Rb2MgMnF6 [P4/mmm]
functional: DFT (PBEsol)
remark: not the ground state
formation energy: -2.91 eV/atom

L12 TaRh3, substitutional Ti impurity at the Rh site, 1/24 substitution
functional: DFT (r2SCAN)
lattice constant a: 3.874 Å
mean distance from the doped site to its 12 nearest neighbours: 2.753 Å
change in volume per atom: 0.771 %

LaScBi2O6 [R3], substitutional P impurity at the O site (site 2 of 2), 1/24 substitution
functional: DFT (r2SCAN)
net spin moment of the cell: 1 μB
largest spin moment on one atom: 0.370 μB

Zr3RuZn2 [P-3m1]
functional: vdW-DF-cx
remark: doubtful: it includes the strain energy of another functional's geometry
formation energy: -0.37 eV/atom

Mg2CdZnTe4 [R3m]
functional: DFT (PBEsol)
lowest optical phonon at the zone centre (negative if imaginary): 26.04 cm⁻¹

CsAsH2 [Cm], neutral As-site vacancy, supercell of 48 atoms
functional: hybrid DFT (HSE06)
remark: doubtful
net spin moment of the cell: 1 μB

Zr2TiSnO8 [Pmma]
functional: DFT (r2SCAN)
formation energy: -3.11 eV/atom

InGa4N5 [Imm2], substitutional C impurity at the N site (next to 2 Ga and 2 In), 1/15 substitution
functional: DFT (PBEsol)
remark: doubtful: the moment doesn't fit the electron count, so bands are partly filled on this k-mesh
net spin moment of the cell: 0.832 μB
largest spin moment on one atom: 0.280 μB